Calculations on the (01-12) NaSr₂CdSnBi surface (P3m1, no. 156) with r²SCAN+rVV10 (remark: may be polar) yield a surface energy per unit area of 0.7 J/m^2. With HSE, we obtain for HfTi2O5 (Cmcm) a computed energy gap of 2.2 eV.